According to r2SCAN meta-GGA, an O atom (bonded to 3 In and 1 Ga; 3.22 Å from the defect) at interstitial H (charge +1; as a hydroxyl; nearest metals Ga at 2.3 Å, In at 2.4 Å, In at 2.6 Å, Ga at 2.7 Å and In at 2.9 Å) in amorphous In-Ga-O with In:Ga = 1:2 (remark: such values missed their lab check; a learned potential made the glass; the sign means little, as η is near 1) has a ¹⁷O NMR quadrupolar coupling parameter C_Q of 1.54 MHz and an electric-field-gradient (EFG) asymmetry η of 0.95. According to LAK on r2SCAN geometries, an O atom (bonded to 2 Ga and 1 Zn; to 3 Ga and 1 Zn without the defect; 2.84 Å from the defect) at interstitial H (charge -1; as a hydroxyl; nearest metals Ga at 2.5 Å, Zn at 2.6 Å, Zn at 2.7 Å, Ga at 2.7 Å and Ga at 3.6 Å) in amorphous Ga-Zn-O with Ga:Zn = 1:1 (remark: such values missed their lab check; a learned potential made the glass; metals trap two of the electrons; includes a lasting rearrangement of the glass) has a ¹⁷O NMR quadrupolar coupling parameter C_Q of 4.78 MHz. According to HSE06 on r2SCAN geometries, an O atom (bonded to 1 In and 3 Zn; 2.56 Å from the defect) at an O vacancy with one H 3.9 Å away (charge -1; as H on metal; the missing O was bonded to 1 In and 3 Zn; the metals nearest to the vacant site are In at 1.7 Å, Zn at 1.8 Å, In at 2.4 Å, In at 2.5 Å and Zn at 3.2 Å) in amorphous In-Zn-O with In:Zn = 1:2 (remark: such values missed their lab check; a learned potential made the glass; it may ionize in a larger cell; metals trap two of the electrons, and in HSE06 such forms are almost never as stable as charge +1; includes a lasting rearrangement of the glass) has a ¹⁷O NMR quadrupolar coupling parameter C_Q of -1.17 MHz. According to LAK on r2SCAN geometries, an O atom (bonded to 2 In, 1 Ga and 1 Zn; 3.23 Å from the defect) at interstitial H (charge +1; as a hydroxyl; nearest metals Ga at 2.6 Å, In at 2.7 Å, In at 2.7 Å, Ga at 3.0 Å and Zn at 3.4 Å) in a-InGaZnO4 (remark: such values missed their lab check; a learned potential made the glass; includes a lasting rearrangement of the glass) has a ¹⁷O NMR quadrupolar coupling parameter C_Q of -2.56 MHz. According to r2SCAN meta-GGA, an O atom (bonded to 1 In and 2 Ga; 2.69 Å from the defect) at an O vacancy holding one H (charge -1; as H on metal; the missing O was bonded to 1 In and 2 Ga; nearest metals Ga at 1.7 Å, In at 2.0 Å, Ga at 3.0 Å, Ga at 3.5 Å and Ga at 3.5 Å) in amorphous In-Ga oxide (In:Ga = 1:1) (remark: such values missed their lab check; a learned potential made the glass; it may ionize in a larger cell; metals trap two of the electrons, and in HSE06 such forms are almost never as stable as charge +1; includes a lasting rearrangement of the glass) has a ¹⁷O NMR quadrupolar coupling parameter C_Q of 5.28 MHz and an electric-field-gradient (EFG) asymmetry η of 0.50. According to HSE06 on r2SCAN geometries, an O atom (bonded to 2 In and 2 Ga; to 1 In and 2 Ga without the defect; 2.94 Å from the defect) at an O vacancy holding one H (charge +1; as H on metal; the missing O was bonded to 2 In and 2 Ga; nearest metals Ga at 1.8 Å, Ga at 2.6 Å, In at 2.7 Å, Ga at 3.5 Å and Ga at 3.5 Å) in amorphous In-Ga oxide (In:Ga = 2:1) (remark: such values missed their lab check; a learned potential made the glass; includes a lasting rearrangement of the glass) has a ¹⁷O NMR quadrupolar coupling parameter C_Q of -2.27 MHz. At the LAK on r2SCAN geometries level, an O atom (bonded to 2 Ga and 1 Zn at 1.81 to 1.96 Å) in amorphous In-Ga-Zn oxide (In:Ga:Zn = 1:4:1) (defect-free, quenched sample 5) (remark: such values missed their lab check; a learned potential made the glass) shows a ¹⁷O NMR quadrupolar coupling parameter C_Q of 5.81 MHz. According to HSE06 on r2SCAN geometries, an O atom (bonded to 1 Ga and 2 Zn; 2.75 Å from the defect) at interstitial H (charge -1; as a hydroxyl; nearest metals Zn at 2.4 Å, Ga at 2.4 Å, Zn at 2.5 Å, Zn at 2.7 Å and Zn at 2.7 Å) in amorphous Ga-Zn-O with Ga:Zn = 1:5 (remark: such values missed their lab check; a learned potential made the glass; metals trap two of the electrons, and in HSE06 such forms are almost never as stable as charge +1; includes a lasting rearrangement of the glass; the sign means little, as η is near 1) has a ¹⁷O NMR quadrupolar coupling parameter C_Q of -5.37 MHz. At the LAK on r2SCAN geometries level, an O atom (bonded to 2 Ga and 1 Zn; to 3 Ga and 1 Zn without the defect; 2.33 Å from the defect) at an O vacancy with one H 3.9 Å away (charge -1; as H on metal; the missing O was bonded to 2 Ga and 2 Zn; the metals nearest to the vacant site are Ga at 1.4 Å, Ga at 1.7 Å, Ga at 2.1 Å, Ga at 3.0 Å and Ga at 3.6 Å) in amorphous Ga-Zn-O with Ga:Zn = 5:1 (remark: such values missed their lab check; a learned potential made the glass; metals trap two of the electrons) shows a ¹⁷O NMR quadrupolar coupling parameter C_Q of 4.92 MHz. According to LAK on r2SCAN geometries, an O atom (bonded to 3 Ga at 1.87 to 1.95 Å) in amorphous In-Ga-Zn oxide (In:Ga:Zn = 2:3:1) (defect-free, quenched sample 4) (remark: such values missed their lab check; a learned potential made the glass) has a ¹⁷O NMR quadrupolar coupling parameter C_Q of 5.30 MHz. According to HSE06 on r2SCAN geometries, an O atom (bonded to 2 In, 1 Ga and 1 Zn; 2.50 Å from the defect) at interstitial H (charge -1; as H on metal; nearest metals Ga at 1.7 Å, Ga at 1.9 Å, Ga at 2.8 Å, Ga at 2.9 Å and In at 3.3 Å) in amorphous In-Ga-Zn-O (In:Ga:Zn = 3:2:1) (remark: such values missed their lab check; a learned potential made the glass; usually not the lowest form at this charge) has a ¹⁷O NMR quadrupolar coupling parameter C_Q of -2.18 MHz. At the LAK on r2SCAN geometries level, an O atom (bonded to 4 Zn at 1.89 to 2.02 Å) in amorphous In-Zn oxide (In:Zn = 1:5) (defect-free, quenched sample 3) (remark: such values missed their lab check; a learned potential made the glass) shows a ¹⁷O NMR quadrupolar coupling parameter C_Q of 1.35 MHz. At the HSE06 on r2SCAN geometries level, an O atom (bonded to 3 Ga; 3.77 Å from the defect) at interstitial H (charge -1; as a hydroxyl; nearest metals Ga at 2.4 Å, Zn at 2.7 Å, Ga at 2.7 Å, Ga at 3.0 Å and Zn at 3.1 Å) in amorphous Ga-Zn oxide (Ga:Zn = 2:1) (remark: such values missed their lab check; a learned potential made the glass; metals trap two of the electrons) shows a ¹⁷O NMR quadrupolar coupling parameter C_Q of 3.85 MHz. At the HSE06 on r2SCAN geometries level, an O atom (bonded to 2 In and 2 Zn; 3.72 Å from the defect) at interstitial H (charge +1; as a hydroxyl; nearest metals Ga at 2.4 Å, Ga at 2.5 Å, In at 2.6 Å, Ga at 2.7 Å and In at 3.0 Å) in amorphous In-Ga-Zn-O (In:Ga:Zn = 1:2:1) (remark: such values missed their lab check; a learned potential made the glass; the sign means little, as η is near 1) shows a ¹⁷O NMR quadrupolar coupling parameter C_Q of 2.01 MHz. At the r2SCAN meta-GGA level, an O atom (bonded to 3 Ga; 3.14 Å from the defect) at interstitial H (charge -1; as a hydroxyl; nearest metals Ga at 2.2 Å, Ga at 2.3 Å, Ga at 2.3 Å, Ga at 2.6 Å and Ga at 2.7 Å) in amorphous In-Ga oxide (In:Ga = 1:5) (remark: such values missed their lab check; a learned potential made the glass; metals trap two of the electrons, and in HSE06 such forms are almost never as stable as charge +1; includes a lasting rearrangement of the glass) shows a ¹⁷O NMR quadrupolar coupling parameter C_Q of 5.64 MHz and an electric-field-gradient (EFG) asymmetry η of 0.19. According to r2SCAN meta-GGA, an O atom (bonded to 2 In and 1 Zn; 2.69 Å from the defect) at an O vacancy (charge 0; the missing O was bonded to 3 In and 1 Zn; nearest metals In at 1.8 Å, In at 2.0 Å, Zn at 2.5 Å, In at 2.7 Å and In at 3.5 Å) in amorphous In-Zn-O with In:Zn = 1:3 (remark: such values missed their lab check; a learned potential made the glass; it may ionize in a larger cell) has a ¹⁷O NMR quadrupolar coupling parameter C_Q of -2.64 MHz and an electric-field-gradient (EFG) asymmetry η of 0.48.